{"compound": "tetragonal AgCuInGaTe4", "space_group": "I-4, No. 82", "method": "strained cells' levels (r2SCAN, without spin-orbit coupling)", "valence-band deformation potential [eV]": 2.6}
{"compound": "half-Heusler TiPtGe", "space_group": "F-43m, No. 216", "method": "strained cells' levels (r2SCAN, without spin-orbit coupling)", "valence-band deformation potential [eV]": 1.1}
{"compound": "Sc2GeI2", "space_group": "R-3m", "method": "strained cells' levels (r2SCAN, without spin-orbit coupling)", "valence-band deformation potential [eV]": 2.2}
{"compound": "tetragonal ordered InSb0.5P0.5", "space_group": "I-42d, No. 122", "method": "strained cells' levels (r2SCAN, without spin-orbit coupling)", "valence-band deformation potential [eV]": 1.6}